Calculated properties

SnGe2Sb2Te6 [R3m, #160]
functional: DFT-LDA
computed band gap: 0.00 eV